Calculated properties

cubic monocalcium silicate perovskite (space group Pm$\bar{3}$m), silicon-site molybdenum (MoSi), 1 in 8; DFT-r2SCAN; unit-cell parameter a 3.628 Å; average nearest-neighbor distance at the 6-coordinate dopant site 1.951 Å; relative change in volume per atom 4.874 %
triclinic Zn$_2$Hg$_2$SeTe$_2$S (space group P1); DFT-r2SCAN (remark: doubtful: it includes the strain energy of another functional's geometry); ΔE$_f$ -0.42 eV per atom
rock-salt ZrC (space group Fm-3m), Sc substituting for Zr, 1 in 16; DFT-HSE06; density of states N(E) averaged over approximately E$_F$ ± 0.4 eV 0.134 states/eV per atom
trigonal Li$_2$UN$_2$ (space group P$\bar{3}$m1), nitrogen-site phosphorus (PN), 1 in 18; PBEsol+D4; density of states N(E) averaged over approximately E$_F$ ± 0.4 eV 0.858 states/eV per atom; spin polarisation near the Fermi level 51.38 %; total spin magnetic moment of the cell 14.79 Bohr magnetons; maximum local spin moment 1.264 Bohr magnetons